First-principles data

crystal; symmetry; functional; result
barium gold nitride (Ba3AuN); P21/m; r2SCAN+rVV10; mean ε2 over 800–2500 nm (interband only, no Drude term) 15
calcium aluminum silicide (Ca3Al2Si2); Immm; r²SCAN; "principal EFG component V_zz at the Al site 1.41 ×10²¹ V/m²; EFG asymmetry parameter η at the Al site 0.86; abs(C_Q) for Al 4.99 MHz; maximum aluminum nuclear quadrupole resonance (NQR) frequency 1.35 MHz; principal EFG component V_zz at the Si site -0.25 ×10²¹ V/m²; EFG asymmetry parameter η at the Si site 0.87"
intermetallic PtZn2; Cmcm; r²SCAN; "plasma energy ħω_p 6.43 eV; v_F,rms 10.3 ×10⁵ m/s; ρ·λ 12.5 ×10⁻¹⁶ Ω m²; minimum plasma energy ħω_p 5.67 eV; plasma frequency along the direction where it is highest 7.34 eV; resistivity scaling figure of merit ρλ for the best axis 9.80 ×10⁻¹⁶ Ω m²"
cobalt manganese platinum oxide (CoMnPtO6); P-31c; r2SCAN+U; "principal EFG component V_zz at the Co site 0.20 ×10²¹ V/m²; EFG asymmetry parameter η at the Co site 0.00; abs(C_Q) for Co 2.07 MHz; maximum cobalt nuclear quadrupole resonance (NQR) frequency 0.444 MHz; principal EFG component V_zz at the Mn site 0.04 ×10²¹ V/m²; EFG asymmetry parameter η at the Mn site 0.00"
intermetallic La2RhSn4; Amm2; r²SCAN; "optical reflectivity R at 450 nm 45 %; optical reflectivity R at 550 nm 46 %; optical reflectivity R at 633 nm 51 %; optical reflectivity R at 650 nm 51 %"
CoPSe; Pca21; r²SCAN; "principal EFG component V_zz at the Co site -3.29 ×10²¹ V/m²; EFG asymmetry parameter η at the Co site 0.18; abs(C_Q) for Co 33.4 MHz; maximum cobalt nuclear quadrupole resonance (NQR) frequency 7.14 MHz; principal EFG component V_zz at the P site 9.93 ×10²¹ V/m²; EFG asymmetry parameter η at the P site 0.01"
AgNaCO3; C2/c; r²SCAN; "energy above the hull (EAH) 7 meV per atom; energy of cohesion 4.72 eV/atom; volumetric mass density 4.15 g/cc"
scandium zinc germanide (ScZnGe); P63/mmc; r²SCAN; cell volume per atom 17.7 Å³/atom
C8H20N6O4S2; P-1; HSE; "computed E_g (direct) 4.31 eV; computed band gap including spin-orbit coupling 4.24 eV"
double perovskite InKCs2F6; -; HSE; "computed E_g (direct) 8.04 eV; computed band gap including spin-orbit coupling 7.81 eV"
Ba2SiO4; Pnma; r²SCAN; "avg. Bader vol. (Ba) 26.6 Å3; avg. Bader vol. (Si) 2.9 Å3; avg. Bader vol. (O) 18.5 Å3"
strontium nickel gold phosphide (Sr2NiAuP2); P-6m2; r²SCAN; "C11 158 GPa; C12 74.3 GPa; C13 36.4 GPa; C33 110 GPa; C44 36.1 GPa"
intermetallic Mg3RuAg2In3; P-62m; r²SCAN; "abs(C_Q) for Ru 33.9 MHz; maximum ruthenium nuclear quadrupole resonance (NQR) frequency 10.2 MHz; principal EFG component V_zz at the Ag site 5.12 ×10²¹ V/m²; EFG asymmetry parameter η at the Ag site 0.00; principal EFG component V_zz at the In site -9.98 ×10²¹ V/m²; EFG asymmetry parameter η at the In site 0.31"
LiMn3Al2O6(OH)6; C2/m; HSE; max. abs. magnetic moment per Mn atom (within atomic spheres) 3.37 Bohr magnetons
vanadium nickel arsenide (VNiAs2); Pnma; r²SCAN; "avg. Bader vol. (V) 10.0 Å3; avg. Bader vol. (Ni) 11.4 Å3; avg. Bader vol. (As) 17.5 Å3"
Ag2GeSe2S; Cmc21; r2SCAN with spin–orbit coupling; "valence-band spin splitting Δ_v 12 meV; valence-band linear Rashba/Dresselhaus spin-splitting coefficient 0.09 eV Å; conduction-band spin splitting 3 meV; k-linear conduction-band spin-splitting coefficient 0.27 eV Å"